dried a-SiO2 with strained, exposed Si atoms and 1.4 free OH groups per nm², C atom (in C5H5; bonded to H and 2 C; one of 4 alike) of reacted MgCp2 (split into C5H5Mg (on O) and C5H5 (on Si)), at a coverage of 0.69/nm² by PBEsol ΔSCF on r²SCAN+rVV10 geometries (remark: not checked against measurements; one small patch, and a learned potential made the glass; the surface is metastable, as it has a lower form; other products may be lower) → core-level C 1s binding-energy shift (relative to C bonded to H, 2 C and Mg in gaseous MgCp2) 0.04 eV
monoclinic hafnium dioxide [#14], P_{i} by DFT (r2SCAN) → distance from the P atom to its nearest neighbour, O (charge +5) 1.63 Å, distance from the P atom to its nearest neighbour, O (charge +3) 1.59 Å, distance from the P atom to its nearest neighbour, O (charge +1) 1.73 Å, distance from the P atom to its nearest neighbour, O (charge -1) 1.76 Å, distance from the P atom to its nearest neighbour, Hf (charge -3) 2.42 Å
a-InGaZnO4 at a low density of 5.53 g/cm³, O atom (bonded to 3 Ga; 2.98 Å from the defect) at an O vacancy (charge 0; the missing O was bonded to 1 In, 1 Ga and 2 Zn; nearest metals Ga at 1.6 Å, Zn at 1.8 Å, In at 2.2 Å, Zn at 2.6 Å and Ga at 3.5 Å) by HSE06 on r²SCAN geometries (remark: such values missed their lab check; a learned potential made the glass) → quadrupole coupling C_Q of ¹⁷O 5.40 MHz
molybdenum (Mo) [#229], substitutional vanadium by LAK + defect scattering theory → residual resistivity in the dilute limit 0.284 μΩ cm per at.%
O-precovered Ru(0001) (0.25 ML, hcp sites, 2×2), C atom (in C4H12N2Si; bonded to 3 H and N; C-N 1.48 Å; one of 2 alike) of reacted SiH2(NMe2)2 (split into C4H12N2Si (on O and Ru) and 2 × H (on Ru)), at a coverage of 0.99/nm² by PBEsol ΔSCF on r²SCAN+rVV10 geometries (remark: not checked against measurements; other products may be lower) → core-level C 1s binding-energy shift (relative to C bonded to 3 H and N in gaseous SiH2(NMe2)2, after adding the adsorbate-free surface's work function) -0.86 eV
4H-carborundum, Mn_{Si}, +1 charge state with 2 unpaired electrons, at the Si k site of the 4H polytype by HSE06 (partly with r²SCAN force constants) + T-matrix (remark: not checked against measurements; the defect's scattering is probably a little low; a weak resonance can come from the cell's size; leaves out scattering by the defect's spin or reorientation; from a small supercell, whose images affect the defect strongly) → resonant phonon-scattering frequency 6.2 THz
Cu_4 cluster on Si(110):H with each top-layer Si atom bonded to one H by r²SCAN+rVV10 (remark: this method missed its lab check; reactions weren't searched for, so a lower one may exist) → energy of a form that breaks surface bonds, relative to the lowest intact form -1.12 eV
bare GaN(10-10) surface, reaction GeH4(g) → GeH3* + H* (dissociative adsorption; GeH3 goes to the N atom and H to the Ga atom) at two bonded surface atoms (bare Ga and bare N), 1.32 nm² surface cell by r²SCAN+rVV10 → Bader charge of the reacting Ga atom at the transition state 1.60 e, Bader charge of the reacting N atom at the transition state -1.65 e, Bader charge of the reacting Ge atom at the transition state 1.47 e, Bader charge of the reacting H atom at the transition state -0.45 e